DFT results

## Ga3As2Sb (Imm2)
PET-OMat-S (machine-learned potential) results
volume: 25.8 Å³ per atom